Computed values

Task: estimate the DFT-HSE06 result for neutral antisite phosphorus on the aluminum sublattice (next to 1 As and 3 P) in orthorhombic Al5AsGaP5 [Pmm2] (24 atoms per supercell) (remark: doubtful).
Answer: total magnetic moment per cell 0.000 Bohr magnetons